We ran RPBE on the (01-15) surface of Fe2Co2Ga (R-3m) and found that its Ead of O using RPBE is -0.389 eV.

We ran r2SCAN meta-GGA on rhombohedral Li2O6TeZr (R3) and found that its crystallographic density Dx is 5.11 g/cm³, its ΔE vs. competing phases is -3 meV atom⁻¹ and its cohesive energy is 5.11 eV/atom.